First-principles data

Task: estimate the r²SCAN+D3(BJ) result for a two-dimensional (2D) nanosheet of MoSSe (P3m1) (1-layer-thick film).
Answer: energy of cleavage 0.5 J/m^2

Q: What does LDA give for CsRbAgSbCl6 (F-43m)?
A: The K0 is 38 GPa.

Task: estimate the GGA-PBE result for Hf2SiGe (Pmmm).
Answer: mean atomic volume 18 A^3/atom

Q: What does SCAN give for GeCSi6 (Cm)?
A: The N(E) within ~0.4 eV of EF is 0.079 states/eV per atom.

Q: What does PBE+D3(BJ) give for MgNSe3 (R-3)?
A: The N(E) within ~0.4 eV of EF is 0.183 states/eV per atom.

Q: What does mBJ give for Hf2SiGeO8 (Immm)?
A: The electron effective mass m* is 0.49 m₀.

Task: estimate the LDA result for a two-dimensional (2D) nanosheet of In2Sb2TeSe5 (remark: doubtful: it includes the strain energy of another functional's geometry).
Answer: mixing energy relative to isostructural InSbTe3 and InSbSe3 sheets 25.95 meV per atom

Task: estimate the GGA-PBEsol result for S substituting for C (site 3 of 3) in Hf3Nb2C5 (C2/m) (1 in 15) (remark: doubtful: it relaxed to a cell whose proportions differ from the given one's by over 8%).
Answer: substitutional energy -0.3 eV

Task: estimate the LDA result for a two-dimensional (2D) nanosheet of HfO2 (P-3m1) (2L).
Answer: ionisation energy 8.2 eV

Q: What does GGA-PBE give for a neutral N vacancy in wurtzite AlN (P63mc) (36-atom cell)?
A: The total spin moment per cell is 0.999 μB and the maximum site-projected spin moment is 0.039 μB.

Experiment gives AgGaS2 (I-42d) a formation enthalpy of -302.8 kJ/mol (298 K, EMF).
Q: What does GGA-PBEsol give for chalcopyrite AgGaS2 (I-42d)?
A: The formation energy is -0.5 eV per atom.

Task: estimate the GGA-PBE result for a slab model of the (111) surface of Co (roughly 8 Å in thickness, outermost Co sites occupied by Rh) (remark: doubtful).
Answer: workfunction 5.2 eV

Q: What does GGA-PBEsol give for Ag6InSn (P4/mmm)?
A: The lattice parameter a is 4.130 angstrom, the lattice parameter c is 8.322 angstrom, the density is 10.30 g/cm3, the mean nearest-neighbour (NN) spacing is 2.920 angstrom and the mean nearest-neighbour (NN) distance of tin for a coordination number of 12 is 2.935 angstrom.

Q: What does GGA-PBE give for AlIn3Sb4 (P-43m)?
A: The mean atomic volume is 34 A^3/atom.

Task: estimate the PBE+D3(BJ) result for a phosphorus-for-oxygen substitution (P_{O}) (next to 1 Cd and 3 Zn) in MgCdZn3O5 (R3m) (20% P substitution).
Answer: calculated energy separation between the highest filled and lowest empty states 0.000 eV

Task: estimate the GGA-PBE result for CdZn2O3 (P63mc).
Answer: calculated energy separation between the highest filled and lowest empty states 0.143 eV and calculated largest energy gap near the Fermi level 0.226 eV